Simulation summary

r²SCAN+rVV10 predicts that CaBiO2I [Cmmm, No. 65] has an E_f of -2.04 eV/atom.

PBE predicts that LaAsO4 [I41/a] has an E_f of -2.35 eV/atom. Experiment gives LaAsO4 (P21/c) a formation enthalpy of -1556.9 kJ/mol (298 K).